Computed values

Compound; Space group; Theory; Result
Rh2PbO4; P21/m; r²SCAN; formation energy from the elements -0.97 eV per atom
NiFe2TaTi2As3; I-4m2; r2SCAN with the gap of HSE06, with independent particles; "Im(ñ) of the film at 365 nm 2.92; film n at 365 nm 4.09"